Calculated properties

At the DFT-PBEsol level, the point defect Nb_W (site 1 of 3) in Ta3W3Mo intermetallic in Cm, no. 8 (1 of 12 replaced) shows a substitution energy E_sub of 0.02 eV.
At the r2SCAN+SOC level, the point defect Ti_Y in LaYRu2Zn intermetallic in Cm, no. 8 (1 of 6 replaced) (remark: doubtful: it includes the strain energy of another functional's geometry) shows a substitution energy E_sub of 0.82 eV.
According to DFT-PBEsol, the point defect Zn_Pb in rocksalt PbTe (1 of 16 replaced) has a substitution energy E_sub of 0.73 eV.
At the DFT (r2SCAN) level, the point defect Ga_Cd in magnesium cadmium zinc sulfide (Mg2CdZnS4) in I-42m, no. 121 (1 of 4 replaced) shows a substitution energy E_sub of 1.40 eV.
According to r2SCAN+SOC, Cd substituting for Ag in Pd5AgP in P4/mmm (1 in 4) (remark: doubtful: it includes the strain energy of another functional's geometry) has a substitution energy E_sub of -1.13 eV.
According to DFT (r2SCAN), the point defect Ga_In (site 2 of 4) in HgIn4P4S in R3m, no. 160 (1 of 16 replaced) has a substitution energy E_sub of -0.13 eV.
At the DFT (LDA) level, the point defect Ir_V in magnesium vanadium oxide (Mg3V2O8) in Cmce, no. 64 (1 of 4 replaced) (remark: doubtful: it includes the strain energy of another functional's geometry) shows a substitution energy E_sub of 9.02 eV.
At the PET-OMat-S (machine-learned potential) level, the point defect Cd_In in InGa3PAs3 in R3m, no. 160 (1 of 4 replaced) shows a substitution energy E_sub of 0.51 eV.
At the DFT (r2SCAN) level, Sn substituting for Bi in Zr6PdBi2 in P31m (1 in 6) shows a substitution energy E_sub of -0.32 eV.
At the DFT (r2SCAN) level, the point defect Cu_Ge in chalcopyrite CdGeAs2 (1 of 8 replaced) shows a substitution energy E_sub of 1.55 eV.
According to DFT-PBEsol, the point defect Cd_Ni in palladium nickel germanide (PdNiGe) in P4/nmm, no. 129 (1 of 8 replaced) has a substitution energy E_sub of 2.50 eV.
According to DFT-PBEsol, Hf substituting for La in La2Cu2O5 in P42/m (1 in 8) has a substitution energy E_sub of 0.01 eV.
According to DFT-PBEsol, the point defect P_Te in zirconium telluride (Zr7Te) in Fm-3m, no. 225 (1 of 4 replaced) has a substitution energy E_sub of 0.09 eV.
According to DFT (r2SCAN), the point defect Ta_Hf in hafnium germanide (HfGe2) in C2/c, no. 15 (1 of 10 replaced) has a substitution energy E_sub of 1.53 eV.
At the DFT (LDA) level, Se substituting for N in Ti2InN in P63/mmc (1 in 8) (remark: doubtful: it includes the strain energy of another functional's geometry) shows a substitution energy E_sub of 4.52 eV.
According to DFT (r2SCAN), the point defect Ni_Ga in strontium gallium silicide (SrGaSi) in P-6m2, no. 187 (1 of 8 replaced) has a substitution energy E_sub of -0.35 eV.
At the PET-OMAD-S (machine-learned potential) level, the point defect I_Se (next to 6 Pb) in magnesium lead selenide (MgPb2Se3) in P-3m1, no. 164 (1 of 12 replaced) shows a substitution energy E_sub of 0.46 eV.
According to r2SCAN+SOC, As substituting for Ge (site 2 of 3) in Sn3Si4Ge7 in R3 (1 in 14) (remark: doubtful: the k-mesh, or the interpolation on it, may be too coarse) has a substitution energy E_sub of 0.52 eV.
At the DFT-PBEsol level, the point defect Pt_Al in cubic double perovskite Sr2AlTaO6 (1 of 4 replaced) shows a substitution energy E_sub of 8.43 eV.
According to vdW-DF3-opt1, the point defect Pb_Ge (site 1 of 2) in Ge3Te4 in R-3m, no. 166 (1 of 12 replaced) (remark: doubtful: it includes the strain energy of another functional's geometry) has a substitution energy E_sub of -0.06 eV.
According to DFT-PBEsol, Zn substituting for Mg in MgScCo4B4 in P4/mmm (1 in 4) has a substitution energy E_sub of 0.75 eV.
According to mBEEF, the point defect Ta_In in NaCl-type InAs (1 of 16 replaced) (remark: doubtful: it includes the strain energy of another functional's geometry) has a substitution energy E_sub of -0.05 eV.
At the DFT (r2SCAN) level, the point defect Bi_Mg in calcium magnesium nitride (Ca3MgN) in Pm-3m, no. 221 (1 of 8 replaced) shows a substitution energy E_sub of -2.88 eV.
According to DFT (LDA), the point defect O_P (site 2 of 3) in gallium aluminum phosphide (GaAl5P6) in P31m, no. 157 (1 of 18 replaced) (remark: doubtful: it includes the strain energy of another functional's geometry) has a substitution energy E_sub of -1.97 eV.
At the r2SCAN+SOC level, Ti substituting for Mo (site 2 of 3) in NbVMo6 in P4/mmm (1 in 24) shows a substitution energy E_sub of -0.24 eV.
According to DFT-PBEsol, the point defect Mn_Ni (next to 6 Fe and 6 Ni) in Fe2Ni7 intermetallic in P-31m, no. 162 (1 of 21 replaced) has a substitution energy E_sub of 0.48 eV.
According to DFT-PBEsol, the point defect As_S (site 1 of 6) in lanthanum ytterbium sulfide (LaYb3S6) in P21/m, no. 11 (1 of 24 replaced) has a substitution energy E_sub of 0.14 eV.
According to r2SCAN+rVV10, the point defect Na_Zr (site 1 of 2) in hafnium zirconium tantalum nitride (Hf3Zr4TaN8) in R-3m, no. 166 (1 of 8 replaced) has a substitution energy E_sub of 1.20 eV.
At the r2SCAN+D3(BJ)-ATM level, the point defect Ga_Cd (site 4 of 6) in Cd6STe5 in P3m1, no. 156 (1 of 18 replaced) (remark: doubtful: it includes the strain energy of another functional's geometry) shows a substitution energy E_sub of 1.11 eV.
According to hybrid DFT (HSE06), the point defect Cd_Ag in magnesium silver tin selenide (MgAg2SnSe4) in I-42m, no. 121 (1 of 10 replaced) (remark: doubtful: it includes the strain energy of another functional's geometry) has a substitution energy E_sub of -0.12 eV.
According to DFT (r2SCAN), the point defect Se_P in calcium ruthenium iron phosphide (CaRuFeP2) in I-4m2, no. 119 (1 of 10 replaced) has a substitution energy E_sub of 1.19 eV.
According to AM05, Sb substituting for Ni in Ni2In3 in P-3m1 (1 in 12) (remark: doubtful: it includes the strain energy of another functional's geometry) has a substitution energy E_sub of 2.33 eV.